formula & symmetry & method & result \\
\hline
calcium iridium germanide Ca3Ir4Ge4 & I-43m & r2SCAN & logarithmic average phonon frequency ω_log in r2SCAN 13.1 meV; λ_L (clean limit, r2SCAN) 123 nm; clean-limit coherence length (r2SCAN) 37 nm; superconducting gap variation over the Fermi surface (r2SCAN) 22 %; r2SCAN product λ⟨ω²⟩ of EPC constant and mean square phonon frequency 223 meV² \\
La-Pd-In compound La2Pd2In & P4/mbm & r2SCAN & logarithmic average phonon frequency ω_log in r2SCAN 8.8 meV; λ_L (clean limit, r2SCAN) 72 nm; clean-limit coherence length (r2SCAN) 244 nm; superconducting gap variation over the Fermi surface (r2SCAN) 42 %; r2SCAN product λ⟨ω²⟩ of EPC constant and mean square phonon frequency 62 meV² \\
Y3GeSe2 & Immm & r2SCAN & logarithmic average phonon frequency ω_log in r2SCAN 17.6 meV; r2SCAN product λ⟨ω²⟩ of EPC constant and mean square phonon frequency 85 meV² \\
lanthanum magnesium nickel germanide LaMgNi2Ge2 & P-3m1 & r2SCAN & logarithmic average phonon frequency ω_log in r2SCAN 8.6 meV; λ_L (clean limit, r2SCAN) 64 nm; clean-limit coherence length (r2SCAN) 40 nm; superconducting gap variation over the Fermi surface (r2SCAN) 109 %; r2SCAN product λ⟨ω²⟩ of EPC constant and mean square phonon frequency 144 meV² \\
NaCl-type lanthanum monoxide & - & r2SCAN & logarithmic average phonon frequency ω_log in r2SCAN 15.1 meV; λ_L (clean limit, r2SCAN) 43 nm; clean-limit coherence length (r2SCAN) 35 nm; superconducting gap variation over the Fermi surface (r2SCAN) 22 %; r2SCAN product λ⟨ω²⟩ of EPC constant and mean square phonon frequency 444 meV² \\
Mg-Ga compound Mg2Ga5 & I4/mmm & r2SCAN & logarithmic average phonon frequency ω_log in r2SCAN 13.8 meV; r2SCAN product λ⟨ω²⟩ of EPC constant and mean square phonon frequency 112 meV² \\
magnesium scandium sulfide MgSc2S3 & P-3m1 & r2SCAN & logarithmic average phonon frequency ω_log in r2SCAN 18.1 meV; λ_L (clean limit, r2SCAN) 77 nm; clean-limit coherence length (r2SCAN) 138 nm; superconducting gap variation over the Fermi surface (r2SCAN) 99 %; r2SCAN product λ⟨ω²⟩ of EPC constant and mean square phonon frequency 268 meV² \\
scandium titanium nitride ScTi4N5 & C2/m & r2SCAN & logarithmic average phonon frequency ω_log in r2SCAN 33.4 meV; λ_L (clean limit, r2SCAN) 47 nm; clean-limit coherence length (r2SCAN) 79 nm; superconducting gap variation over the Fermi surface (r2SCAN) 51 %; r2SCAN product λ⟨ω²⟩ of EPC constant and mean square phonon frequency 1057 meV² \\
Th-Rh compound Th5Rh2 & C2/c & r2SCAN & logarithmic average phonon frequency ω_log in r2SCAN 7.9 meV; λ_L (clean limit, r2SCAN) 98 nm; clean-limit coherence length (r2SCAN) 45 nm; superconducting gap variation over the Fermi surface (r2SCAN) 17 %; r2SCAN product λ⟨ω²⟩ of EPC constant and mean square phonon frequency 69 meV² \\
Sc2BC2 & I4/mmm & r2SCAN & logarithmic average phonon frequency ω_log in r2SCAN 42.6 meV; r2SCAN product λ⟨ω²⟩ of EPC constant and mean square phonon frequency 962 meV² \\
CaNiBN & P4/nmm & r2SCAN & logarithmic average phonon frequency ω_log in r2SCAN 37.3 meV; λ_L (clean limit, r2SCAN) 96 nm; clean-limit coherence length (r2SCAN) 1471 nm; r2SCAN product λ⟨ω²⟩ of EPC constant and mean square phonon frequency 930 meV² \\
rhodium zinc silicide Rh4ZnSi2 & C2/m & r2SCAN & logarithmic average phonon frequency ω_log in r2SCAN 14.9 meV; r2SCAN product λ⟨ω²⟩ of EPC constant and mean square phonon frequency 98 meV² \\
titanium aluminum oxide Ti3AlO & Cmcm & r2SCAN & logarithmic average phonon frequency ω_log in r2SCAN 24.9 meV; λ_L (clean limit, r2SCAN) 77 nm; clean-limit coherence length (r2SCAN) 687 nm; r2SCAN product λ⟨ω²⟩ of EPC constant and mean square phonon frequency 366 meV² \\
Y-Mo-Ru compound Y2MoRu3 & P63/mmc & r2SCAN & logarithmic average phonon frequency ω_log in r2SCAN 14.5 meV; λ_L (clean limit, r2SCAN) 75 nm; clean-limit coherence length (r2SCAN) 58 nm; superconducting gap variation over the Fermi surface (r2SCAN) 89 %; r2SCAN product λ⟨ω²⟩ of EPC constant and mean square phonon frequency 186 meV² \\
zirconium tantalum carbide ZrTaC2 & P4/mmm & r2SCAN & logarithmic average phonon frequency ω_log in r2SCAN 24.8 meV; λ_L (clean limit, r2SCAN) 40 nm; clean-limit coherence length (r2SCAN) 113 nm; superconducting gap variation over the Fermi surface (r2SCAN) 72 %; r2SCAN product λ⟨ω²⟩ of EPC constant and mean square phonon frequency 1189 meV² \\
Ti4CN3 & Pm-3m & r2SCAN & logarithmic average phonon frequency ω_log in r2SCAN 36.1 meV; λ_L (clean limit, r2SCAN) 38 nm; clean-limit coherence length 105 nm; superconducting gap variation over the Fermi surface (r2SCAN) 51 %; r2SCAN product λ⟨ω²⟩ of EPC constant and mean square phonon frequency 1178 meV² \\